First-principles data

Si(100)-(2×1):H, one H per surface dimer atom, reaction Si-H* + MoCl5 → Si-Cl* + MoHCl4 (ligand's swap with surface hydrogen), 1.18 nm² cell / HSE06-D3(BJ)//r²SCAN+rVV10 with a ωB97M-V cluster correction (remark: not checked against measurements) / adsorption energy before reaction (negative if bound) -0.92 eV / reaction energy (from the separated reactants to the separated products) -0.49 eV / reaction energy (from the separated reactants to the adsorbed products, before desorption) -1.04 eV / desorption energy of the gaseous product 0.55 eV